Calculated properties

r2SCAN+rVV10 with HSE06 band edges gives Au on In's site in zinc-blende InSb [F-43m] (remark: this method missed its lab check) a highest thermodynamically stable charge state of 0.00 e.
HSE06 hybrid DFT predicts that the Mg-F pair (Mg_Ga–F_O) in β-gallium sesquioxide [C2/m] (charge +1, spin 1/2, on the O site with 3 Ga at a mean 1.91 Å and the Ga site with 6 O at a mean 2.00 Å, about C1 symmetry, nucleus: O with 3 Ga at 1.85 to 1.93 Å, 2.77 Å from the atom with the most spin) has a ¹⁷O A_iso of -4.35 MHz, an axial component of the ¹⁷O hyperfine tensor, (A∥ − A_iso)/2 of -5.52 MHz, a ¹⁷O quadrupole coupling constant of 6.68 MHz, an asymmetry of the EFG tensor of 0.13, a ∫(ρ↑ − ρ↓) dV over the atom's Voronoi cell of 0.029 electrons and a s-orbital spin population in the atom's PAW sphere of 0.001 electrons.
HSE06 on r2SCAN geometries predicts that an O atom (bonded to 2 In and 1 Ga; 2.26 Å from the defect) at an O vacancy holding one H (charge -1; as H on metal; the missing O was bonded to 3 In; nearest metals In at 1.7 Å, In at 1.8 Å, In at 2.2 Å, Zn at 3.1 Å and In at 3.2 Å) in glassy InGaZnO4 (remark: such values missed their lab check; a learned potential made the glass; it may ionize in a larger cell; metals trap two of the electrons, and in HSE06 such forms are almost never as stable as charge +1) has a ¹⁷O quadrupole coupling C_Q (eQV_zz/h) of 6.91 MHz.
rev-vdW-DF2 gives an adlayer of AlCl on Al-terminated D023-ZrAl3(110) (1.47 nm² cell) a work function of the adsorbate-covered surface at 0.7 per nm² of 4.49 eV, an average net Bader charge on each adsorbate at 0.7 nm^-2 of -0.24 e, a work function of the adsorbate-covered surface at 2.7 per nm² of 5.32 eV, an average net Bader charge on each adsorbate at 2.7 nm^-2 of -0.30 e, a work function of the adsorbate-covered surface at 4.1 per nm² of 5.29 eV and an average net Bader charge on each adsorbate at 4.1 nm^-2 of -0.21 e.
G0W0@ωB97X-D3(BJ)//ωB97X-D3(BJ) predicts that gaseous ZnMeCl (name: chloro(methyl)zinc) (remark: not checked against measurements) has a binding energy of occupied level 2, counted from the highest, with levels of like energy grouped of 11.4 eV, a binding energy of occupied level 3, counted from the highest, with levels of like energy grouped of 13.0 eV, a binding energy of occupied level 4, counted from the highest, with levels of like energy grouped of 14.3 eV, a binding energy of occupied level 5, counted from the highest, with levels of like energy grouped of 17.6 eV, a binding energy of occupied level 6, counted from the highest, with levels of like energy grouped of 17.8 eV and a binding energy of occupied level 7, counted from the highest, with levels of like energy grouped of 22.5 eV.
rev-vdW-DF2 gives the elementary step HCOOH* → HCO* + OH* on Mo(321) at an I precoverage of 5.4 nm⁻² (1.11 nm² surface supercell) (remark: the layer rearranges into a higher form than its reference, and a lower one may exist) a C–O distance in the transition state, breaking bond of 1.75 Å, an absolute value of the transition-state imaginary frequency, frozen slab of 385 cm⁻¹, a net Bader charge on the adsorbate in the activated complex of -1.16 e and a change in forward activation energy on including zero-point energy of -0.04 eV.
rev-vdW-DF2 predicts that an ordered monolayer of the alcohol C8H18O (R-OH → RO* + ½ H2, R = octyl) on pristine NiAl(110) (coverage 4.33 molecules nm⁻², 1 per surface cell) (remark: this kind of calculation missed its lab check; such tilts were far too large) has a θ_tilt of the chains (vs surface normal) of 41 deg.
HISS + transition-state theory with a kT/h prefactor gives missing O atom near the interface of a Si4O5N2 film on Si(001) (1.3 Å into the Si from interface 2, total charge 0, reaction: Si-Si + H2 → Si-H + H-Si) (remark: one path at one site in one model; not checked against measurements) a log10(k_forward [s⁻¹]), ZPE included, at 125 °C of -1.0, a log10(k_forward [s⁻¹]), ZPE included, at 400 °C of 4.9, a log10(k_rev/s⁻¹) with zero-point energy correction at 125 °C of -7.5 and a log10(k_rev/s⁻¹) with zero-point energy correction at 400 °C of 1.1.
GGA-PBEsol gives the [11-2]-oriented open step edge on the (111) face of NiSi2 (nickel disilicide) (fluorite lattice, no reconstruction, one-layer step on terraces that end in a whole Si-Ni-Si layer, (375) vicinal cut with 9.5 Å wide terraces, next-to-lowest-energy edge termination in PBEsol at mid chemical potentials whose lowest-coordinated atom is Si with 5 neighbours, stoichiometric edge, for the one Ni atom having 6 neighbours within 2.80 Å) a z − z_bulk (z along the outward normal of the vicinal surface) of -0.13 Å, an average relative bond-length change Δd/d_bulk of -1.8 % and an εd − EF (occupied states only) of -2.89 eV.
HSE06 hybrid DFT gives C on N's site next to Y on Al's site in wurtzite AlN [P63mc] (in its lowest form at each charge) (remark: its two charges lie on unlike sites or axes; not checked against measurements) a trap level Et − Ev (+3/0) of 0.66 eV, a pressure coefficient of ε(+3/0) − EV of -7 meV/GPa and a pressure coefficient of the depth of the (+3/0) charge transition level below the conduction band edge of 51 meV/GPa.
RPBE predicts that Ar at the Σ5 (310)[001] symmetric tilt grain boundary in fcc Cu (one solute atom per 0.81 nm²) (remark: only its sign in r2SCAN was checked against measurements) has a change in Griffith work of interfacial separation per solute atom (Rice-Wang, negative if embrittling), solute at the energetically preferred site on either fracture surface of -4.19 eV.
rev-vdW-DF2//r2SCAN+rVV10 gives the etch step (*Ge)(*GeF)(*Si)SiF → (*Ge)(*Si)SiF2 + *Ge (F moving from its neighbour; once the site has reacted with 1 F2) on clean Si0.5Ge0.5(100) p(2×2) with asymmetric dimers (1.22 nm² supercell) (remark: not checked against measurements; one random arrangement of the alloy) a reaction energy of -0.02 eV.